[DD-PBE0] GeFBr [C2/m]: calculated band gap = 4.14 eV
[HSE06] Ca8Ni3Pt [Pm], -0.8% uniaxial strain along [001]: calculated band gap = 0.00 eV
[r2SCAN] copper tin phosphide (Cu2SnP2) [#164]: calculated band gap = 0.00 eV
[DD-r2SCANH] rubidium magnesium phosphide (RbMgP) [#129]: calculated band gap = 2.81 eV